First-principles data

Q: What does r²SCAN+rVV10 with HSE06 band edges give for a rhombohedral ZnGeO3(0001)/rhombohedral SnSb2Te4(0001) junction?
A: The valence offset (film less substrate) is -2.34 eV and the conduction offset (film less substrate) is 1.91 eV.

Q: What does HSE06+SOC give for InGaSb (In content 31.25%)/In0.375Al0.5Ga0.125Sb, (001) orientation, at the in-plane lattice constant of Al0.625Ga0.375Sb?
A: The electron barrier from the first layer into the second is 0.546 eV, the hole barrier from the first layer into the second is 0.205 eV, the theoretical first layer's gap is 0.334 eV and the theoretical second layer's gap is 1.09 eV.